unsupported (010) nanosheet comprising 6 cationic layers of orthorhombic Pca21-ZrO2, top and bottom surfaces each losing 1 O per 27 Å² cell and gaining 2 Cl per O lost, polar direction c / r2SCAN+rVV10 (remark: not checked against measurements) / film-center polar displacement along the bulk polar direction divided by the bulk polar displacement 107 % / size of the in-plane polar shift between the cation and anion sublattices in the middle of the film 0.308 angstrom / magnitude of the out-of-plane cation off-centering relative to the anions at the slab center 0.000 angstrom
a free-standing (110) film of 5 cation layers cut from polar orthorhombic (Pmn21) HfO2, indexed on a 3.4 × 5.1 × 3.8 Å cell, with 1 HF taken up on each face per 47 Å² cell / r2SCAN+rVV10 (remark: not checked against measurements) / film-center polar displacement along the bulk polar direction divided by the bulk polar displacement 97 % / size of the in-plane polar shift between the cation and anion sublattices in the middle of the film 0.303 angstrom / magnitude of the out-of-plane cation off-centering relative to the anions at the slab center 0.000 angstrom